Computed values

DFT-r2SCAN gives a Zn atom (bonded to 3 O and 1 H; to 4 O without the defect; 1.97 Å from the defect) at an O vacancy holding one H (charge +1; as H on metal; the missing O was bonded to 1 In and 3 Zn; nearest metals Zn at 1.9 Å, In at 1.9 Å, Zn at 2.0 Å, Zn at 3.1 Å and Zn at 3.2 Å) in low-density amorphous structure of InGaZnO₄ at 4.75 grams per cubic centimetre (remark: not checked against measurements; a learned potential made the glass; without the cell's charged background, about 0.2 eV higher per unit of positive charge; with the core hole its sign may differ) an initial-state Zn 1s core-level binding energy shift relative to the Zn average in the defect-free film of 0.93 eV and a ΔE_B(Zn 1s, initial state) with respect to the same site in the defect-free cell of 0.71 eV. DFT-r2SCAN predicts that a Zn atom (bonded to 4 O; 3.60 Å from the defect) at interstitial H (charge -1; as a hydroxyl; nearest metals Ga at 2.4 Å, Zn at 2.5 Å, Ga at 2.8 Å, Ga at 2.9 Å and In at 3.0 Å) in amorphous 4:2:3 indium-gallium-zinc oxide (remark: not checked against measurements; a learned potential made the glass; it may ionize in a larger cell; metals trap two of the electrons, and in HSE06 such forms are almost never as stable as charge +1; includes a lasting rearrangement of the glass; without the cell's charged background, about 0.2 eV higher per unit of positive charge; with the core hole its sign may differ) has an initial-state Zn 1s core-level binding energy shift relative to the Zn average in the defect-free film of -0.29 eV and a ΔE_B(Zn 1s, initial state) with respect to the same site in the defect-free cell of -0.09 eV. DFT-r2SCAN gives a Zn atom (neighbours O at 1.93, 2.01 and 2.03 Å; H at 1.67 Å; nearest metal Zn at 2.74 Å; 1.67 Å from the defect) at an O vacancy holding one H (charge +1; as H on metal; the missing O was bonded to 1 In, 1 Ga and 2 Zn; nearest metals Zn at 2.0 Å, Zn at 2.0 Å, Ga at 2.2 Å, In at 2.9 Å and Zn at 3.1 Å) in amorphous 2:1:2 indium-gallium-zinc oxide (remark: not checked against measurements; a learned potential made the glass; includes a lasting rearrangement of the glass; without the cell's charged background, about 0.2 eV higher per unit of positive charge; with the core hole its sign may differ) an initial-state Zn 1s core-level binding energy shift relative to the Zn average in the defect-free film of 1.00 eV and a ΔE_B(Zn 1s, initial state) with respect to the same site in the defect-free cell of 0.81 eV. DFT-r2SCAN gives a Zn atom (bonded to 4 O; 3.32 Å from the defect) at interstitial H (charge -1; as a hydroxyl; nearest metals Zn at 2.4 Å, Zn at 2.4 Å, In at 2.6 Å, Zn at 2.7 Å and Zn at 2.7 Å) in amorphous 1:3:6 indium-gallium-zinc oxide (remark: not checked against measurements; a learned potential made the glass; metals trap two of the electrons, and in HSE06 such forms are almost never as stable as charge +1; without the cell's charged background, about 0.2 eV higher per unit of positive charge; with the core hole its sign may differ) an initial-state Zn 1s core-level binding energy shift relative to the Zn average in the defect-free film of -0.16 eV and a ΔE_B(Zn 1s, initial state) with respect to the same site in the defect-free cell of 0.04 eV. DFT-r2SCAN predicts that a Zn atom (bonded to 4 O; 3.41 Å from the defect) at an O vacancy holding two H (charge +2; as one H on metal and a hydroxyl; the missing O was bonded to 1 In and 3 Zn; nearest metals Zn at 1.9 Å, Zn at 1.9 Å, In at 2.4 Å, Zn at 2.5 Å and Zn at 3.0 Å) in amorphous In-Zn mixed oxide with a molar In-to-Zn ratio of 1:3 (remark: not checked against measurements; a learned potential made the glass; without the cell's charged background, about 0.2 eV higher per unit of positive charge; with the core hole its sign may differ) has an initial-state Zn 1s core-level binding energy shift relative to the Zn average in the defect-free film of -0.08 eV and a ΔE_B(Zn 1s, initial state) with respect to the same site in the defect-free cell of -0.05 eV. DFT-r2SCAN gives a Zn atom (bonded to 4 O; 3.45 Å from the defect) at interstitial H (charge -1; as H on metal; nearest metals Zn at 1.6 Å, Zn at 1.9 Å, Zn at 2.4 Å, Zn at 2.4 Å and Zn at 2.9 Å) in amorphous In-Zn mixed oxide with a molar In-to-Zn ratio of 1:5 (remark: not checked against measurements; a learned potential made the glass; usually not the lowest form at this charge; without the cell's charged background, about 0.2 eV higher per unit of positive charge; with the core hole its sign may differ) an initial-state Zn 1s core-level binding energy shift relative to the Zn average in the defect-free film of 0.24 eV and a ΔE_B(Zn 1s, initial state) with respect to the same site in the defect-free cell of -0.09 eV. DFT-r2SCAN predicts that a Zn atom (bonded to 4 O; 2.59 Å from the defect) (the higher in shift of 2 such) at interstitial H (charge -1; as a hydroxyl; nearest metals Zn at 2.6 Å, Zn at 2.6 Å, Ga at 2.6 Å, Ga at 2.6 Å and In at 2.9 Å) in amorphous 1:1:2 indium-gallium-zinc oxide (remark: not checked against measurements; a learned potential made the glass; metals trap two of the electrons, and in HSE06 such forms are almost never as stable as charge +1; includes a lasting rearrangement of the glass; without the cell's charged background, about 0.2 eV higher per unit of positive charge; with the core hole its sign may differ) has an initial-state Zn 1s core-level binding energy shift relative to the Zn average in the defect-free film of 0.00 eV and a ΔE_B(Zn 1s, initial state) with respect to the same site in the defect-free cell of -0.02 eV. DFT-r2SCAN gives a Zn atom (bonded to 4 O; 3.91 Å from the defect) at interstitial H (charge +1; as a hydroxyl; nearest metals Zn at 2.5 Å, In at 2.6 Å, Ga at 2.7 Å, In at 2.8 Å and Zn at 2.9 Å) in amorphous 1:1:4 indium-gallium-zinc oxide (remark: not checked against measurements; a learned potential made the glass; without the cell's charged background, about 0.2 eV higher per unit of positive charge; with the core hole its sign may differ) an initial-state Zn 1s core-level binding energy shift relative to the Zn average in the defect-free film of -0.56 eV and a ΔE_B(Zn 1s, initial state) with respect to the same site in the defect-free cell of -0.23 eV. DFT-r2SCAN gives a Zn atom (bonded to 3 O; to 4 O without the defect; 1.63 Å from the defect) at an O vacancy holding one H (charge -1; as H on metal; the missing O was bonded to 4 Zn; nearest metals Zn at 1.4 Å, Zn at 1.6 Å, Zn at 1.8 Å, Zn at 2.2 Å and Zn at 3.6 Å) in amorphous Ga-Zn oxide (Ga:Zn = 1:5) (remark: not checked against measurements; a learned potential made the glass; metals trap two of the electrons, and in HSE06 such forms are almost never as stable as charge +1; without the cell's charged background, about 0.2 eV higher per unit of positive charge; with the core hole its sign may differ) an initial-state Zn 1s core-level binding energy shift relative to the Zn average in the defect-free film of 0.78 eV and a ΔE_B(Zn 1s, initial state) with respect to the same site in the defect-free cell of 0.67 eV.